Computed values

tetragonal V₄CrMn in No. 123, (100) biaxial strain, ε = +2.4%
functional: PBEsol+DMFT
maximum dynamically screened moment of a d shell in the paramagnetic state: 0.233 Bohr magnetons
maximum equal-time d-shell moment: 1.956 Bohr magnetons
QP mass enhancement: 1.270

orthorhombic VRuCoPd in No. 47
functional: PET-OMat-S (machine-learned potential)
remark: without LO-TO splitting
highest Γ-point phonon frequency: 236 cm-1

orthorhombic Co₄PtNiAl₂ in No. 65
functional: DFT-LDA
average DOS within approximately ±0.2 eV of the Fermi level: 1.161 states/eV per atom
degree of spin polarisation around EF: -47.34 %
largest on-site spin moment: 1.135 Bohr magnetons

PdNi2AgIn2 in Cmmm
functional: HSE
average DOS within approximately ±0.2 eV of the Fermi level: 0.309 states/eV per atom

hexagonal HfS₂ in No. 194
functional: r2SCAN+D3(BJ)
atomic volume: 22.1 A^3/atom

tetragonal Zr₂AuNiCu₂In₂ in No. 115
functional: WC
average DOS within approximately ±0.2 eV of the Fermi level: 0.239 states/eV per atom

monoclinic AlTe in No. 12
functional: r2SCAN+D3(BJ)
D_calc: 4.079 g/cc
mean NN distance: 2.603 Å
lattice parameter a: 18.00 Å
lattice constant b: 4.091 Å
c lattice constant: 10.71 Å
β (conventional cell): 106.7 degrees

Sc4MoIr3 in I4/mmm
functional: PBEsol+DMFT
theoretical band gap: 0.00 eV